{"formula": "Pt(111) (clean surface)", "case": "O atom (bonded to O, and to Pt of the surface) of intact adsorbed O2, adsorbed at an areal density of 0.94/nm²", "xc": "PBEsol ΔSCF on r²SCAN+rVV10 geometries", "remark": "not checked against measurements", "EB(O 1s) + Φ(adsorbate-free surface) − EB(O 1s of O bonded to 2 H in gas-phase H2O) [eV]": -3.24}